We ran DFT (r2SCAN) on CsKRb2Li4Te4 (space group I4mm) ((001) in-plane biaxial strain of +1.5%, no out-of-plane cell relaxation) (remark: without LO-TO splitting) and found that its maximum zone-center phonon frequency (no LO-TO splitting) is 309 1/cm.
We ran DFT (r2SCAN) on ScAlGe (space group P-62m) and found that its lattice parameter along the a axis is 6.875 angstrom, its lattice constant c is 3.917 angstrom, its mass density is 4.491 g/cm³ and its mean nearest-neighbor separation is 2.618 angstrom.